DFT results

LiMg2BeGa3Te8 (P-4, #81)
functional: r2SCAN
net magnetic moment: 0.00 μB per atom

InAsSe3 (Cmc2_1, #36)
functional: r2SCAN+rVV10
net magnetic moment: 0.00 μB per atom

La4CrHfRu2O12 (P21/c)
functional: r2SCAN
remark: the magnetic order is undecided
net magnetic moment: 0.00 μB per atom

Be2Ge2As3P (C2, #5)
functional: r2SCAN
net magnetic moment: 0.00 μB per atom

Zr2Ta3Hg2C4 (P-3m1, #164)
functional: r2SCAN
net magnetic moment: 0.00 μB per atom

Hf2Si3Se (Cmcm, #63)
functional: r2SCAN
net magnetic moment: 0.00 μB per atom

CuAu3Al2 (Pmc2_1, #26)
functional: r2SCAN
net magnetic moment: 0.00 μB per atom

RuOs3 (Pmmn, #59)
functional: r2SCAN
net magnetic moment: 0.00 μB per atom

cubic perovskite ThTaN3
functional: r2SCAN
net magnetic moment: 0.00 μB per atom

InTh2N3 (P3m1, #156)
functional: r2SCAN
net magnetic moment: 0.00 μB per atom

Bi23MoAs8Te23Se (P1, #1)
functional: r2SCAN+rVV10
remark: the magnetic order is undecided
net magnetic moment: 0.05 μB per atom

NdRhO3 (P2_1/m, #11)
functional: r2SCAN+rVV10
remark: 4f moments left out
net magnetic moment: 0.00 μB per atom